Computed values

VSn3S5Se3 (Pm) was studied in vdW-DF-cx (remark: doubtful: it includes the strain energy of another functional's geometry), where its formation energy equals -0.5 eV/atom.
Within hybrid DFT (HSE06), Hf3Nb5Ru4 (I4/mmm) (uniaxial strain ∥ [001]: +2%) is found to have a density of states within about 0.4 eV of the Fermi level of 0.438 states/eV per atom.
Within hybrid DFT (HSE06), V3Cr5 (P4/mmm) is found to have a density of states within about 0.2 eV of the Fermi level of 0.467 states/eV per atom.
Within r2SCAN+D3(BJ), Zr2Ta2CN (P2/m) is found to have a volume of 15 Å³/atom.